DFT results

formula  space group  system  functional  result
In2AlP3  I-4m2  Co on Al's site  the study of a defect (r²SCAN, against HSE06's band edges)  ΔHf of the defect at EF = E_VBM + Eg/2 in its most favorable growth limit 1.32 eV; defect formation energy at mid-gap on the lowest-energy site under the most favorable growth conditions 1.32 eV
monoclinic TaLaO₄(001) surface  P2₁/c  -  DFT (r2SCAN)  γ_surf 1.01 J/m^2